DFT results

Task: estimate the LAK on r2SCAN geometries result for an In atom (bonded to 5 O; 3.67 Å from the defect) at interstitial H (charge -1; as H on metal; nearest metals Zn at 1.5 Å, Ga at 2.1 Å, In at 2.6 Å, In at 3.2 Å and Ga at 3.5 Å) in amorphous oxide with a metal composition of In:Ga:Zn = 2:1:1 (remark: such values missed their lab check, which had only other elements; a learned potential made the glass; usually not the lowest form at this charge; the sign means little, as η is near 1).
Answer: nuclear quadrupole interaction constant C_Q(¹¹⁵In) 163 MHz

Q: What does HSE give for Ga on N's site in wurtzite GaN [P63mc] (charge +3, spin 1/2, about Cs symmetry, nucleus: Ga with 4 N at 1.92 to 1.96 Å, 4.63 Å from the atom with the most spin, mean of 2 alike) (remark: this charge is never the stable one; the isotropic part lacks core polarization)?
A: The principal value of A(⁶⁹Ga) closest to zero is 17.8 MHz, the intermediate-magnitude principal value of the ⁶⁹Ga hyperfine tensor is 18.3 MHz and the principal value of A(⁶⁹Ga) with the greatest magnitude is 30.0 MHz.

Q: What does HSE06 ΔSCF on r2SCAN+rVV10 geometries give for an N atom (in C4H13N2OSn; bonded to 2 C and Sn; one of 2 alike) of the adsorbed product of the step O-Sn(NMe2)3* + H2O → O-Sn(NMe2)2(OH)* + HNMe2 (earlier: Sn(NMe2)4 binds at O-H and loses NMe2 as HNMe2) on silanol-terminated SiO$_2$ (α-cristobalite, (101) face) with 4.9 single ≡Si–OH sites per nm² (adsorbed at an areal density of 0.61/nm²) (remark: its lab check passed, but had no case like this; the product may have lower forms)?
A: The N 1s binding energy (referenced to the vacuum level of the adsorbate-free surface, calibrated to one measured line) is 404.27 eV.

Q: What does r²SCAN give for one impact of a neutral 25 eV F atom on bare Cu(111) (incident along the normal, aimed at a point 0.1 Å from the highest Cu atom, on a line that passes 0.10 Å from Cu at the top and 1.36 Å from Cu 2.1 Å below the top, slab at 0 K, at the moment of the greatest force on the projectile) (remark: not checked against measurements; the pseudopotentials make the closest collision's repulsion too low; one trajectory, not a mean)?
A: The potential energy change ΔE$_{pot}$ from the resting slab and far-off projectile is 18.71 eV.

Task: estimate the CCSD(T)//ωB97X-D3(BJ) result for the reaction WOCl$_2$(g) + e⁻ → WCl$_2$(g) + O⁻(g) (remark: not checked against measurements; some of this molecule's thresholds have a large triples correction; a ground state's spin is unsure).
Answer: thermochemical threshold at 0 K 6.32 eV

Task: estimate the a collision-limit estimate on CCSD(T)//PBE0-D3(BJ) result for the gas-phase reaction CuCp(PH3) → CuCp + PH3 (remark: not checked against measurements).
Answer: log10 of the upper-bound first-order rate constant (s⁻¹) in the high-pressure limit at 200 °C -2.4, log10 of the upper-bound first-order rate constant (s⁻¹) in the high-pressure limit at 300 °C 1.1 and log10 of the upper-bound first-order rate constant (s⁻¹) in the high-pressure limit at 400 °C 3.6

Q: What does rev-vdW-DF2 give for the Si-terminated HfSi(210) slab (bulk axes b < c < a) with adsorbed cyclic C(CH$_3$)(SiH)CHCHCHCH?
A: The length of the Si–H bond in the adsorbed state is 1.62 angstrom.

Task: estimate the r2SCAN + a wind-force scattering model result for the jump of one matrix nickel atom into an adjacent vacant nickel site in cubic AlNi [Pm-3m] (hop length 2.86 Å, hop vector (1, 0, 0) in units of the lattice vectors a, b, c) (remark: this method missed its lab check; its sign is often wrong in transition metals).
Answer: electromigration wind-force coefficient K, Z*$_{wind}$ × ρ, with j parallel to the jump vector (negative = force in the direction of electron flow) -150 micro-ohm cm

Task: estimate the r2SCAN+rVV10 result for ZB AlN containing 25% zinc and 25% zirconium (cation basis) (fully relaxed, single Al$_{24}$Zn$_{12}$Zr$_{12}$N$_{48}$ SQS).
Answer: mean net Bader charge of Al 2.48 e, mean net Bader charge of Zr 2.26 e, mean net Bader charge of Zn 1.06 e and mean net Bader charge of N -2.07 e

Q: What does HSE give for N on O's site in a stack of amorphous ZrO2 between TiN(001) electrodes with 5.2 more O per nm² (2.0 Å from the electrode's outer plane at interface 1, at a site bonded to 1 Ti + 2 Zr, 8.6×10¹³ per cm²) (remark: one site in one model)?
A: The number of electrons the electrode gains from the defect, from Bader analysis is -0.22 and the Q$_{Bader}$(N) is -1.49 e.

Q: What does rev-vdW-DF2 on r2SCAN+rVV10 geometries give for the reaction Ga-O + H2O → Ga-OH + H-O of one molecule with one Ga-O bond in amorphous Ga2O3 (at one 1.93 Å bond picked for a low transition state, with the attacked Ga bonded to 4 O, and the leaving O to 3 Ga at angles of 93° and 137° to the bond) (remark: the same calculation in r2SCAN+rVV10 missed its lab check on reaction energies; a learned potential made the glass; other bonds change too; the search is unsure in glasses with a metal; the molecule falls apart with no barrier)?
A: The Δ$_r$E relative to the infinitely separated molecule and glass, negative if exoergic is -0.64 eV.

Q: What does rev-vdW-DF2 give for splitting of CH$_2$CN* into CH$_2$* + CN* on the mixed nickel/silicon-terminated NiSi(111) surface (remark: this method missed its lab check)?
A: The intrinsic activation energy of the surface step, from the adsorbed reactant is 1.98 eV.